Computed values

[RPBE on rescaled r2SCAN geometries] orthorhombic TiSi (space group Pnma), freestanding (010) thin film (t = 0.18 nm), 1 monolayer (remark: not checked against measurements; partly reconstructed from the ideal cut): excess energy over the bulk crystal (0 K) = 2.002 eV/atom, excess energy per nominal surface area (0 K) = 1.93 J/m²
[RPBE on rescaled r2SCAN geometries] cubic RhAl (space group Pm3̄m), free-standing [111] nanowire (d = 0.57 nm), modeled as a periodic Al₅Rh₅ cell of 10 atoms (remark: not checked against measurements): excess energy over the bulk crystal (0 K) = 1.228 eV/atom, excess energy per nominal surface area (0 K) = 2.07 J/m²